DFT results

With r²SCAN-L, we obtain for ZnPbTi₄N₂ (space group P6̄m2) (+1.6% biaxial strain in (0001), no Poisson relaxation) a near-Fermi-level density of states (DOS, window half-width ≈ 0.2 eV) of 0.618 states/eV per atom. With r²SCAN+D3(BJ), we obtain for C₈H₁₀P₂ (space group P2₁/c) (remark: doubtful: two programs disagree under rVV10) a cell volume per atom of 11.0 A^3/atom. Calculations on HfNbCrN₃ (space group C2/c) with PBEsol+DMFT yield a largest local d moment surviving at long times in the paramagnet of 2.585 μB and a maximum instantaneous local moment of a d shell of 2.879 μB. With mTASK, we obtain for Mg₂SnSiAs₄ (space group I4̄) ((100)-plane biaxial strain: -2%) a median photon energy hν for optical transitions of 5.498 eV. With DFT-PBEsol, we obtain for Rb₂AgLuF₆ (space group Fm3̄m) a median photon energy hν for optical transitions of 12.58 eV, a G_H of 11.15 GPa, a VRH-averaged elastic modulus E of 30.98 GPa, a C11 of 71.70 GPa and a C12 of 33.94 GPa. With HSE03, we obtain for Mg₂Pt₄B (space group Cmmm) ((001)-plane biaxial strain: -1%) a calculated energy gap of 0.00 eV. Calculations on MgV₂O₂F₈ (space group C2/m) ((001)-plane biaxial strain: +2%) with CAM-B3LYP yield a calculated lowest direct band-gap energy E_dir of 8.856 eV. Calculations on C2H7N3O2 (space group P-1) (+2.4% biaxial strain in the (010) plane) with r²SCAN+D3(BJ) yield an effective mass of electrons of 3.27 m_0. With MACE-MPA-0+D3(BJ) (machine-learned potential), we obtain for RhSeSO₈ (space group Cm) (remark: doubtful: it relaxed to a cell whose proportions differ from the given one's by over 8%) a cell volume per atom of 15.1 A^3/atom. With rev-vdW-DF2, we obtain for C₄Cl₃CoO₄Si (space group R3) an effective mass of electrons of 4.68 m_0. With mBEEF, we obtain for LaNiO₆I (space group P312) a maximum atom-resolved spin moment of 1.669 μB. Calculations on MnRuSe₂ (space group P4̄m2) with r²SCAN+rVV10 (remark: doubtful) yield a cell volume per atom of 20.7 A^3/atom. Calculations on Fe₅Pt₂ (space group C2/m) (with the lattice vectors of Fe₅Co₂) with PBEsol+DMFT yield a largest local d moment surviving at long times in the paramagnet of 1.996 μB and a maximum instantaneous local moment of a d shell of 2.422 μB. With DFT (LDA), we obtain for Y₂CoNi₄Si₃ (space group P4̄m2) (at 2 gigapascals) a near-Fermi-level density of states (DOS, window half-width ≈ 0.2 eV) of 0.861 states/eV per atom, a spin polarisation of the electronic states near the Fermi level of -20.64 % and a maximum atom-resolved spin moment of 1.256 μB. With DD-r²SCANH, we obtain for AgC₅N₆H₃ (space group P2₁/c) (under uniaxial strain of +2.4% in the [001] direction, other dimensions fixed) a calculated lowest direct band-gap energy E_dir of 4.495 eV. With HSEsol, we obtain for Pb₂MgZnSe₄ (space group Pmmm) a near-Fermi-level density of states (DOS, window half-width ≈ 0.2 eV) of 0.089 states/eV per atom. With DFT-r2SCAN, we obtain for Mg₂SnS₄ (space group P3̄m1) a directional harmonic mean hole mass ⟨1/m_h*⟩⁻¹ of 0.733 m_0, a G_H of 26.21 GPa, a VRH-averaged elastic modulus E of 67.79 GPa, a C11 of 82.52 GPa and a C12 of 38.52 GPa. With optPBE-vdW, we obtain for ZrPd₂Si₃ (space group I4/mmm) a formation energy of -0.51 eV per atom. With SevenNet-l3i5 (machine-learned potential), we obtain for Sc₂Sn₂O₇ (space group Fd3̄m) a cell volume per atom of 12.1 A^3/atom. Calculations on Mg₂Ni (space group I4/mcm) with DFT-r2SCAN yield a ΔE relative to P6222 of 4.60 meV per atom. With DFT-HSE06, we obtain for Sc2FeSn4Ge2 (space group I4/mmm) (remark: doubtful) a near-Fermi-level density of states (DOS, window half-width ≈ 0.2 eV) of 0.108 states/eV per atom. Calculations on arsenic monoselenide (AsSe) (space group P2₁/c) (under uniaxial strain of +2% in the [010] direction, other dimensions fixed) with r²SCAN+D3(BJ) yield a mean nearest-neighbour (NN) spacing of 2.385 Å, a shortest As nearest-neighbour distance of 2.380 Å and a distance from arsenic to the furthest atom in its first coordination sphere of 2.591 Å. Calculations on In₂O₆BrCl (space group R3m) with rSCAN yield a calculated energy gap of 3.34 eV. Calculations on C₁₂H₁₀Cl₂HgN₂O₄ (space group P1̄) (-4.5% biaxial strain in (001), no Poisson relaxation) with r²SCANh yield a calculated energy gap of 3.25 eV. With DFT-PBEsol, we obtain for half-Heusler TiNiGe a static dielectric constant ε_0 of 27.8. With DFT-PBEsol, we obtain for dicobalt boride (Co₂B) (space group I4/mcm) (uniaxially strained by -0.5% along [110]) a net spin moment of 0.60 μ_B/atom. Experimentally, unstrained Co2B (Al2Cu type, I4/mcm) has a saturation moment per atom of 0.507 μB (bulk magnetic measurements). Calculations on Ba₂AgLiTe₂F₂ (space group P4̄m2) (+6.75% [001]/[100] shear strain) with DFT-PBEsol yield a threshold energy for strong absorption (10 per micrometer) of 2.784 eV, a spectral reflectance at 589 nm of 24.30 %, an index of refraction n for 589 nm light of 2.943, an imaginary refractive index (589 nm) of 0.047, an index of refraction n for 193 nm light of 1.271 and an imaginary refractive index (193 nm) of 1.360. Calculations on Zr7PtSi8 (space group Cm) with PET-OMAD-S (machine-learned potential) (remark: without LO-TO splitting) yield an ω_max(Γ) of 424 cm-1. With DFT-PBEsol, we obtain for Cs₂KNiF₆ (space group Fm3̄m) a cell volume per atom of 17.4 A^3/atom. With SevenNet-l3i5 (machine-learned potential), we obtain for LiNbO3 (space group R-3c) (on the lattice of LiUO3) a G_H of 71.67 GPa, a VRH-averaged elastic modulus E of 154.8 GPa, a C11 of 125.0 GPa, a C12 of -5.14 GPa, a C13 of 38.06 GPa and a C33 of 198.4 GPa. In experiments on unstrained LiNbO3 (R3c), the shear modulus is 68 GPa and the Young's modulus is 170 GPa. With DFT-HSE06, we obtain for InGaAs₂ (space group R3̄m) ((112̄0)-plane biaxial strain: +0.75%) a calculated energy gap of 0.00 eV. As measured, Ga0.5In0.5As (alloy) has a band gap of 0.8 eV (polycrystal, 100 K, direct, n = 5e16 to 2.5e18 cm-3, photoconductivity). Calculations on Cu₂ZnSnSSe₃ (space group P1) (uniaxially strained by -1% along [001]) with DFT-r2SCAN yield a lattice parameter along the a axis of 5.637 Å, a unit cell dimension b of 5.644 Å, a lattice constant c of 6.808 Å, a density of 5.434 g/cm^3, a mean nearest-neighbour (NN) spacing of 2.360 Å and a shortest Zn nearest-neighbour distance of 2.348 Å.